Calculated properties

[transition-state theory on rev-vdW-DF2//r2SCAN+rVV10] amorphous SiO2 with 4.1 OH per 100 Å² of surface, HfCl4 adsorbed on a full inhibitor layer of 1,2,4-triazole (bound by triazole + OH* → C2H2N3* + H2O; 3.4 per nm²), less one molecule per cell,, in-plane cell area 1.45 nm², pressure of the gas 10 Pa (remark: not checked against measurements; one patch of a glass that a learned potential made; the slab has a lower form; with estimated vibrations): log10 of the equilibrium fractional coverage by the intact molecule at 250 °C, ignoring reactions = -0.7
[transition-state theory on rev-vdW-DF2//r2SCAN+rVV10] bare W(110), tetrakis(dimethylamido)hafnium adsorbed on a full inhibitor layer of HCOOH (bound by HCOOH → CHO2* + ½ H2; 7.4 per nm²), 1.48 nm² cell, gas at 10 Pa (remark: not checked against measurements; with estimated vibrations): log10 of the equilibrium fractional coverage by the intact molecule at 250 °C, ignoring reactions = -9.4
[transition-state theory on rev-vdW-DF2//r2SCAN+rVV10] TiN (100), bare, tricarbonyl(trimethylenemethane)ruthenium adsorbed on a full inhibitor layer of pivalic acid (bound by tBuCOOH → C5H9O2* + ½ H2; 3.9 per nm²), in-plane cell area 1.78 nm², pressure of the gas 10 Pa (remark: not checked against measurements; its electronic state is in doubt; the reference layer relaxed to a lower form; with estimated vibrations): log10 of the equilibrium fractional coverage by the intact molecule at 250 °C, ignoring reactions = -11.5
[transition-state theory on optB88-vdW//r2SCAN+rVV10] bare Cu(111), butanoic acid adsorbed, 0.88 nm² cell, gas at 10 Pa (remark: not checked against measurements): log10 of the equilibrium fractional coverage by the intact molecule at 250 °C, ignoring reactions = -6.6
[transition-state theory on rev-vdW-DF2//r2SCAN+rVV10] amorphous Al2O3 with 7.2 OH per 100 Å² of surface, MoO2Cl2 adsorbed on a full inhibitor layer of acetylacetone (enol) (bound by Hacac + OH* → C5H7O2* + H2O; 3.6 per nm²), less one molecule per cell,, in-plane cell area 1.11 nm², pressure of the gas 10 Pa (remark: not checked against measurements; it binds more strongly between the inhibitors; one patch of a glass that a learned potential made; rates may be too high at low temperature; the slab has a lower form; with estimated vibrations): log10 of the equilibrium fractional coverage by the intact molecule at 400 °C, ignoring reactions = -11.1
[transition-state theory on optB88-vdW//r2SCAN+rVV10] Cu2O(100) with 5.6 bridging OH/nm² (model of native copper oxide), H2O adsorbed on a full inhibitor layer of aniline (bound by aniline + OH* → C6H6N* + H2O; 4.2 per nm²), in-plane cell area 1.43 nm², pressure of the gas 10 Pa (remark: r2SCAN+rVV10 missed its lab check on layers' densities and losses): log10 of the equilibrium fractional coverage by the intact molecule at 250 °C, ignoring reactions = -8.0
[transition-state theory on optB88-vdW//r2SCAN+rVV10] bare Ru(0001), Hf(NO3)4 adsorbed on a full inhibitor layer of (dimethylamino)trimethylsilane (bound by SiMe3(NMe2) → SiC5H14N* + ½ H2; 1.9 per nm²), 1.57 nm² cell, gas at 10 Pa (remark: not checked against measurements; it binds more strongly between the inhibitors; the adsorbed precursor is ionized, so this holds only at about one per cell; with estimated vibrations): log10 of the equilibrium fractional coverage by the intact molecule at 250 °C, ignoring reactions = -6.0
[transition-state theory on r2SCAN+rVV10] monoclinic ZrO2(-111), hydroxylated (4.5 bridging OH per nm²), MoCl5 adsorbed, in-plane cell area 1.33 nm², pressure of the gas 10 Pa (remark: not checked against measurements; includes a rearrangement of the surface): log10 of the equilibrium fractional coverage by the intact molecule at 250 °C, ignoring reactions = 0.0